* HgHfO3 (R-3c): r2SCAN+rVV10 mean atomic volume 12.9 A^3/atom